Calculated properties

Within PBEsol at r²SCAN's lattice, N incorporated on the O sublattice in beta-Ga<sub>2</sub>O<sub>3</sub> (C2/m) (O site with CN = 3, q = +1, Cs defect geometry) is found to have a d(N–O) at the defect of 1.530 Å.